{"compound": "AgH₄K₂Tl", "space_group": "#44", "method": "hybrid DFT (HSE06)", "enthalpy of formation [eV/atom]": -0.07}
{"compound": "La3In5", "space_group": "Cmcm", "method": "r2SCAN+SOC", "enthalpy of formation [eV/atom]": -0.69}
{"compound": "Y2C electride", "space_group": "R-3m", "method": "r2SCAN+SOC", "remark": "doubtful: it includes the strain energy of another functional's geometry", "enthalpy of formation [eV/atom]": -0.47}
{"compound": "ordered Ba₁.₅Sr₀.₅HfSe₄", "space_group": "#6", "method": "MACE-MPA-0+D3(BJ) (machine-learned potential)", "enthalpy of formation [eV/atom]": -1.73}
{"compound": "ordered CoSeBr₀.₂₅Cl₀.₇₅", "space_group": "#1", "method": "rev-vdW-DF2", "remark": "doubtful: it includes the strain energy of another functional's geometry", "enthalpy of formation [eV/atom]": -0.55}
{"compound": "InSbSn", "space_group": "#156", "method": "DFT (r2SCAN)", "enthalpy of formation [eV/atom]": -0.01}
{"compound": "AuInSb", "space_group": "#216", "method": "WC", "enthalpy of formation [eV/atom]": -0.01}
{"compound": "CaIn₂S₃Te", "space_group": "#5", "method": "GAM", "remark": "doubtful: it includes the strain energy of another functional's geometry", "enthalpy of formation [eV/atom]": -0.63}
{"compound": "AlAs₅B₄InSb", "space_group": "#8", "method": "DFT (r2SCAN)", "enthalpy of formation [eV/atom]": 0.10}
{"compound": "NaLiH2Se2", "space_group": "Pnn2", "method": "DFT (LDA)", "remark": "doubtful: it includes the strain energy of another functional's geometry", "enthalpy of formation [eV/atom]": -0.60}
{"compound": "Hf₃Pd₄Si₄W", "space_group": "#6", "method": "DFT (r2SCAN)", "enthalpy of formation [eV/atom]": -0.78}
{"compound": "Ge₃P₂Pd", "space_group": "#1", "method": "PET-MAD-S 1.6 (machine-learned potential)", "enthalpy of formation [eV/atom]": -0.19}
{"compound": "Ca₃Cu₂Ga₉", "space_group": "#71", "method": "rev-vdW-DF2", "remark": "doubtful: it includes the strain energy of another functional's geometry", "enthalpy of formation [eV/atom]": -0.41}
{"compound": "Y5ScRh3Pd3", "space_group": "Imm2", "method": "PET-MAD-S 1.6 (machine-learned potential)", "enthalpy of formation [eV/atom]": -0.92}
{"compound": "PtAgBi2", "space_group": "P-3m1", "method": "hybrid DFT (HSE06)", "remark": "doubtful: it includes the strain energy of another functional's geometry", "enthalpy of formation [eV/atom]": -0.22}
{"compound": "TaVGe", "space_group": "P4/nmm", "method": "BLYP", "remark": "doubtful: it includes the strain energy of another functional's geometry", "enthalpy of formation [eV/atom]": -0.17}
{"compound": "Al₂Au₂BaMg", "space_group": "#164", "method": "PET-MAD-S 1.6 (machine-learned potential)", "enthalpy of formation [eV/atom]": -0.65}
{"compound": "AsCaO₈PZr", "space_group": "#8", "method": "DFT (LDA)", "remark": "doubtful: it includes the strain energy of another functional's geometry", "enthalpy of formation [eV/atom]": -2.75}
{"compound": "Fe₂La₃N₃P₂", "space_group": "#139", "method": "DFT (r2SCAN)", "enthalpy of formation [eV/atom]": -1.26}
{"compound": "BeCl₆SbTl", "space_group": "#143", "method": "rev-vdW-DF2", "enthalpy of formation [eV/atom]": -1.20}
{"compound": "AsBiLa₂O₂TiZn", "space_group": "#24", "method": "SevenNet-l3i5 (machine-learned potential)", "enthalpy of formation [eV/atom]": -1.77}
{"compound": "W3Cr", "space_group": "Fm-3m", "method": "DFT (r2SCAN)", "enthalpy of formation [eV/atom]": 0.13}
{"compound": "ordered GeS₁.₅Se₀.₂₅Te₀.₂₅", "space_group": "#160", "method": "PET-OMat-S (machine-learned potential)", "enthalpy of formation [eV/atom]": -0.12}
{"compound": "AgScSrTe₃", "space_group": "#63", "method": "PET-OMat-S+D3(BJ) (machine-learned potential)", "enthalpy of formation [eV/atom]": -1.11}
{"compound": "ordered Cd₀.₇₅Zn₀.₂₅S₀.₂₅Te₀.₇₅", "space_group": "#160", "method": "hybrid DFT (HSE06)", "enthalpy of formation [eV/atom]": -0.61}
{"compound": "As₂HfMg", "space_group": "#160", "method": "DFT (r2SCAN)", "enthalpy of formation [eV/atom]": -0.87}
{"compound": "NbO₅Ta", "space_group": "#26", "method": "WC", "remark": "doubtful: it includes the strain energy of another functional's geometry", "enthalpy of formation [eV/atom]": -2.70}
{"compound": "WMo2Ge6", "space_group": "Immm", "method": "MS1", "remark": "doubtful: it includes the strain energy of another functional's geometry", "enthalpy of formation [eV/atom]": -0.16}
{"compound": "Cd5SSe4", "space_group": "I-4", "method": "r2SCAN+D3(BJ)-ATM", "remark": "doubtful: it includes the strain energy of another functional's geometry", "enthalpy of formation [eV/atom]": -0.76}
{"compound": "FeGaIrTi", "space_group": "#216", "method": "vdW-DF2", "remark": "doubtful: it includes the strain energy of another functional's geometry", "enthalpy of formation [eV/atom]": -0.47}
{"compound": "TiSe (titanium(II) selenide)", "space_group": "#187", "method": "r2SCAN-L", "remark": "doubtful: it includes the strain energy of another functional's geometry", "enthalpy of formation [eV/atom]": -1.19, "experimental value": "TiSe (phase not stated): formation enthalpy -222 kJ/mol (298.15 K, provisional value, uncertainty 42 kJ/mol, phase homogeneity range uncertain, calorimetry)"}
{"compound": "CGa₂NV₆", "space_group": "#12", "method": "SevenNet-l3i5 (machine-learned potential)", "enthalpy of formation [eV/atom]": -0.58}